Computed values

- Be3 Hg1 Te4 [P-43m], under biaxial strain of -3% in the (110) plane: DFT (r2SCAN) (remark: doubtful) static ε_r 10.7
- Cd1 Mg2 Se4 Zn1 [Cm], under biaxial strain of +3% in the (010) plane: DFT-PBEsol (remark: doubtful) static ε_r 9.3
- F4 La4 S1 Se3 [Fmm2]: DFT (r2SCAN) static ε_r 17.9
- In2 Rb1 Se4 Tl1 [P-6m2], under biaxial strain of -1% in the (10-10) plane: DFT (r2SCAN) static ε_r 18.3
- Ag1 Cl4 Li3 [I-42m]: DFT (r2SCAN) static ε_r 4.8
- Rb2CsNbO4 [I-42m]: SG4 static ε_r 8.5
- Mg6 O1 S3 Se2 [P1]: DFT-PBEsol static ε_r 7.5
- Hf1 O2 [Pmn2_1]: DFT-PBEsol static ε_r 20.8 [measured: Hf1 O2 (phase not stated): static permittivity 25 (298 K)]
- Ca2 O8 Pb3 [C2/m], at a pressure of 10 GPa: DFT-PBEsol static ε_r 10.7
- Al1 Au1 S2 [C2/c], biaxially strained by +1.5% in the (001) plane, cell otherwise fixed: DFT (r2SCAN) static ε_r 12.5
- Mg3 Se5 Zn2 [I-4m2], +2% uniaxial deformation along [110]: DFT (r2SCAN) static ε_r 7.8
- Hg1 K2 Se4 Sn1 [I-42m], at a pressure of 4 GPa: DFT (r2SCAN) static ε_r 10.3